First-principles data

Calculations on interstitial Na at the 30° Shockley partial in C (Fd-3m) (Burgers vector 1/6⟨112⟩, line along ⟨110⟩, glide plane (111), core structure: glide set, with its core atoms paired along the line, one defect per 10.1 Å of line) with r2SCAN yield a nearest-neighbour distance of Na in the bulk, charge state +1 of 1.73 angstrom and a net charge on the sodium atom from Löwdin population analysis, for the bulk defect with total charge +1 of 0.86 e.
Calculations on an O atom (bonded to 1 In and 2 Ga at 1.87 to 2.05 Å) in amorphous indium gallium oxide with an atomic In:Ga ratio of 1:2 (defect-free, melt-quenched sample 5) with LAK on r2SCAN geometries (remark: such values missed their lab check; a learned potential made the glass) yield a ¹⁷O quadrupole coupling constant (C_Q) of 3.72 MHz.
With r2SCAN+rVV10, we obtain for the etch step *TaBr + *Br → TaBr2(g) (the Ta is an adatom, and takes Br from the terrace) on Ta(110) + 0.8 Br nm⁻² (terrace) (1.23 nm^2 surface supercell) a zero-point vibrational energy correction to the activation barrier of -0.01 eV.
Calculations on the band of the Si-N stretch of NH2 bonded to Si (4 modes per cell) on (2×1)-reconstructed Si(100) surface with each dimer capped by one NH2 and one H and all NH2 on the same side of the row (supercell cross-section 1.2 nm²) with rev-vdW-DF2 yield an intensity-weighted band centre (harmonic) of 788 cm^-1.
Calculations on K_W in tetragonal Si2W (I4/mmm, tetragonal) (chemical-potential range limited by precipitation of the pure elements or by vacancies forming spontaneously, without other compounds as competing phases) with optB86b-vdW on r2SCAN geometries (remark: not checked against measurements; may not be converged with the cell's size) yield a dissolution energy of K from bulk K (W-rich) of 7.31 eV and a dissolution energy of K from bulk K (Si-rich) of 6.39 eV.
Calculations on the F-43m ZnTe host with lithium incorporated at 3.12% of the zinc lattice positions (5.6×10²⁰ cm⁻³) (ordered neutral dopants, r2SCAN+rVV10 lattice parameters of the pristine host, spin-orbit coupling neglected) with r2SCAN (remark: not checked against measurements) yield a position of the L conduction-band minimum relative to E_c before doping of 0.355 eV and a change in L-valley energy upon doping, measured from the conduction band edge of -0.007 eV.
Calculations on a Ga atom (bonded to 4 O at 1.83 to 1.86 Å) (the higher in coupling of 2 such) in amorphous In-Ga-Zn oxide (In:Ga:Zn = 2:3:1) (defect-free, quenched sample 5) with r2SCAN with semicore states (remark: such values missed their lab check; a learned potential made the glass) yield a ⁷¹Ga quadrupole coupling C_Q (eQV_zz/h) of -10.2 MHz.
With r2SCAN+rVV10, we obtain for the reaction N-H* + TiF4 → N-TiF3* + HF (first ligand exchange) on β-Si3N4(0001) terminated with 6.0 NH2 and 6.0 NH groups per nm² (slab area 1.50 nm² per cell) (remark: not checked against measurements) a reactant adsorption energy (negative if bound) of -1.27 eV, a reaction energy from separated reactants to separated products of 0.44 eV, a reaction energy ΔE at the best site sampled, with reactants and products at infinite separation of 0.31 eV, an energy change on going from infinitely separated reactants to surface-bound products, before any desorb of 0.15 eV and a gaseous product desorption energy of 0.29 eV.
Calculations on 2H-MoS2 (P63/mmc) substitutionally doped with rhenium to 5.8×10²⁰ cm⁻³ (3.12% of the molybdenum sites) (layered bulk crystal, periodic neutral dopants, pristine r2SCAN+rVV10 cell, no SOC) with r2SCAN on r2SCAN+rVV10 geometries (remark: the same calculation in HSE06 missed its lab check; the sampled k-points may miss some valleys) yield a m*_e,opt of the undoped host at matched carrier density with jellium compensation of 0.699 m_0 and a bare free-carrier plasmon energy of the impurity-free host with the same number of added electrons in jellium of 1.07 eV.
Calculations on an MFM capacitor of tetragonal (P4mm) KNbO3 (001) with its Ir-terminated IrAl(001) top and bottom electrodes shorted (16 cation-plane slab terminated by NbO2 at the bottom and KO at the top, IrAl electrodes (CsCl structure type) strained in-plane to the film, abrupt interfaces, single domain, P up (away from the bottom interface), planes counted starting at the interface P points away from) with r2SCAN+rVV10 (remark: not checked against measurements; the electrode is strained by up to 6.1%) yield a polar cation–anion off-centring along the film normal in cation layer 13 of 0.14 angstrom, a polar cation–anion off-centring along the film normal in cation layer 14 of 0.06 angstrom, a polar cation–anion off-centring along the film normal in cation layer 15 of 0.15 angstrom and a polar cation–anion off-centring along the film normal in cation layer 16 of -0.27 angstrom.
Calculations on the F-43m GaSb host with cadmium incorporated at 3.12% of the gallium lattice positions (5.5×10²⁰ cm⁻³) (ordered neutral dopants, r2SCAN+rVV10 lattice parameters of the pristine host, spin-orbit coupling neglected) with TASK on r2SCAN geometries (remark: the same calculation in HSE06 missed its lab check) yield a rigid-band blue shift of the absorption edge of the undoped host at the same hole density of 0.504 eV, an optical effective mass of the undoped host at the same hole concentration in the rigid-band approximation of 0.306 m_0 and a bare plasma energy for the same number of holes in the rigid bands of the undoped host of 1.57 eV.
Calculations on a Ga atom (bonded to 4 O; 3.86 Å from the defect) at an O vacancy (charge 0; the missing O was bonded to 4 Zn; nearest metals Zn at 1.6 Å, Zn at 1.9 Å, Zn at 1.9 Å, Zn at 3.0 Å and In at 3.6 Å) in amorphous In-Ga-Zn oxide (In:Ga:Zn = 1:1:4) with r2SCAN (remark: not checked against measurements; a learned potential made the glass; with the core hole its sign may differ) yield an initial-state Ga 1s core-level binding energy shift relative to the Ga average in the defect-free film of -0.29 eV and an initial-state Ga 1s core-level binding energy shift relative to the same atom in the defect-free structure of 0.06 eV.